Q: What does DFT (PBEsol) give for paraelectric LiNbO3 [R-3c]?
A: The bulk modulus B0 is 152 GPa.
Measurements on LiNbO3 (trigonal, R3c) find a bulk modulus of 117.38 GPa (single crystal, 298 K, Hill average of single-crystal constants, adiabatic, ultrasonic pulse).

Task: estimate the PET-OMat-S (machine-learned potential) result for TaNbC2 [P-6m2].
Answer: bulk modulus B0 228 GPa

Q: What does DFT-LDA give for AlLiSe2 [R-3m]?
A: The bulk modulus B0 is 58 GPa.

Task: estimate the DFT (PBEsol) result for ordered ZnS0.75Se0.25 [P3m1].
Answer: bulk modulus B0 75 GPa

Task: estimate the SevenNet-0+D3(BJ) (machine-learned potential) result for Hf2MgO5 [Cmcm].
Answer: bulk modulus B0 145 GPa

Q: What does MACE-MPA-0 (machine-learned potential) give for NbFe3Li2O8 [R-3m] (remark: not the ground state)?
A: The bulk modulus B0 is 110 GPa.

Q: What does PET-OMat-S (machine-learned potential) give for AlBi2FeO6 [R3]?
A: The bulk modulus B0 is 116 GPa.

Task: estimate the SevenNet-0 (machine-learned potential) result for ZnMg6S7 [R-3m].
Answer: bulk modulus B0 73 GPa